First-principles data

Calculations on bcc Li with RPBE (remark: not checked against measurements) yield a ballistic conductance per area (across the (001) plane) of 0.774 ×10¹⁵ S/m², a ballistic conductance per area (across the (110) plane) of 0.768 ×10¹⁵ S/m², a ballistic conductance per area (across the (111) plane) of 0.792 ×10¹⁵ S/m² and a ballistic conductance per area (mean over all planes) of 0.775 ×10¹⁵ S/m².
With LAK, we obtain for As2CsRu2 (I4/mmm, No. 139) (structure optimized with r2SCAN) a ballistic conductance per area (across the (001) plane) of 0.116 ×10¹⁵ S/m², a ballistic conductance per area (across the (100) plane) of 0.388 ×10¹⁵ S/m², a ballistic conductance per area (across the (110) plane) of 0.400 ×10¹⁵ S/m², a ballistic conductance per area (across the (101) plane) of 0.382 ×10¹⁵ S/m² and a ballistic conductance per area (across the (111) plane) of 0.398 ×10¹⁵ S/m².
With DFT-PBEsol, we obtain for CsCl-type InRh (Pm-3m, No. 221) (structure optimized with r2SCAN) (remark: the lattice has imaginary phonons at 295 K in one or more functionals) a ballistic conductance per area (across the (001) plane) of 0.605 ×10¹⁵ S/m², a ballistic conductance per area (across the (110) plane) of 0.559 ×10¹⁵ S/m² and a ballistic conductance per area (across the (111) plane) of 0.576 ×10¹⁵ S/m².
Calculations on B2RuY (Pnma, No. 62) (at the r2SCAN equilibrium geometry, lattice constants ordered b < a < c) with DFT-PBEsol yield a ballistic conductance per area (across the (111) plane) of 0.369 ×10¹⁵ S/m².
With DFT-PBEsol, we obtain for CaGe2Ir2 (I4/mmm, No. 139) (structure optimized with r2SCAN) a ballistic conductance per area (across the (001) plane) of 0.485 ×10¹⁵ S/m², a ballistic conductance per area (across the (100) plane) of 0.360 ×10¹⁵ S/m², a ballistic conductance per area (across the (110) plane) of 0.346 ×10¹⁵ S/m², a ballistic conductance per area (across the (101) plane) of 0.378 ×10¹⁵ S/m² and a ballistic conductance per area (across the (111) plane) of 0.357 ×10¹⁵ S/m².
With LAK, we obtain for rutile-type IrO2 (remark: not checked against measurements) a ballistic conductance per area (across the (001) plane) of 0.515 ×10¹⁵ S/m², a ballistic conductance per area (across the (100) plane) of 0.688 ×10¹⁵ S/m², a ballistic conductance per area (across the (110) plane) of 0.650 ×10¹⁵ S/m², a ballistic conductance per area (across the (101) plane) of 0.575 ×10¹⁵ S/m², a ballistic conductance per area (across the (111) plane) of 0.606 ×10¹⁵ S/m² and a ballistic conductance per area (mean over all planes) of 0.626 ×10¹⁵ S/m².
Calculations on Al9BaNi2 (P6/mmm, No. 191) (structure optimized with r2SCAN) with hybrid DFT (HSE06) yield a ballistic conductance per area (across the (0001) plane) of 0.414 ×10¹⁵ S/m², a ballistic conductance per area (across the (10-10) plane) of 0.358 ×10¹⁵ S/m², a ballistic conductance per area (across the (11-20) plane) of 0.358 ×10¹⁵ S/m² and a ballistic conductance per area (across the (10-11) plane) of 0.405 ×10¹⁵ S/m².
With hybrid DFT (HSE06), we obtain for rock-salt LaSb (Fm-3m) (r2SCAN structure) (remark: without dispersion, so weakly bound layers or chains may lie too far apart; its Fermi surface is small, so slight doping could change this greatly) a ballistic conductance per area (across the (001) plane) of 0.0360 ×10¹⁵ S/m², a ballistic conductance per area (across the (110) plane) of 0.0375 ×10¹⁵ S/m² and a ballistic conductance per area (across the (111) plane) of 0.0381 ×10¹⁵ S/m².